Simulation summary

Task: estimate the hybrid DFT (HSE06) result for a Si atom (bonded to 2 O at 1.58 to 1.59 Å, 1 H at 1.67 Å and 1 Si at 2.34 Å; bonded to the added H; 1.1 Å into the Si from the interface) at a regular Si-Si bond with added H (charge +1; 1.9 Å into the Si from the interface) in a stack of SiO2/Si(001) stack (structure 2) (remark: one small model of the interface).
Answer: q_Si (IAO, ground state) 1.28 e